## MoReNa₂O₆ (space group R3̄), shear strain of +3.6% between the [11̄00] and [0001] directions
DFT (PBE) results
density of states within about 0.2 eV of the Fermi level: 0.280 states/eV per atom
energy relative to the unstrained cell: 4.811 meV/atom
shear stress: 3.833 GPa

## SrN2 (space group I4/mmm), on the lattice of CaN2
r2SCAN meta-GGA results
density of states within about 0.2 eV of the Fermi level: 0.419 states/eV per atom
mean Fermi velocity: 6.141 10⁵ m/s

## MgHfH3 (space group Cmcm)
DFT (PBE) results
remark: doubtful: the k-mesh, or the interpolation on it, may be too coarse
density of states within about 0.2 eV of the Fermi level: 0.238 states/eV per atom

## InCuPb₂ (space group P4/mmm), lattice fixed to that of Pt₂CuIn
DFT (PBEsol) results
density of states within about 0.2 eV of the Fermi level: 0.300 states/eV per atom
mean Fermi velocity: 12.30 10⁵ m/s
shear modulus (Hill average): 55.78 GPa
Young's modulus (Hill average): 159.5 GPa
elastic constant C11: 424.7 GPa
elastic constant C12: 388.8 GPa

## TaSi₂C₂Sn (space group Imm2)
r2SCAN meta-GGA results
density of states within about 0.2 eV of the Fermi level: 0.375 states/eV per atom

## PtCu6 (space group R-3m), at 2.5 GPa
r2SCAN meta-GGA results
density of states within about 0.2 eV of the Fermi level: 0.310 states/eV per atom

## cubic perovskite BaMoO3 (space group Pm-3m), at 20 GPa
DFT (PBE) results
density of states within about 0.2 eV of the Fermi level: 0.341 states/eV per atom

## IrHfCaSrO₆ (space group I4̄)
DFT (PBEsol) results
density of states within about 0.2 eV of the Fermi level: 0.441 states/eV per atom
spin polarisation near the Fermi level: -47.88 %
largest spin moment on one atom: 0.528 μB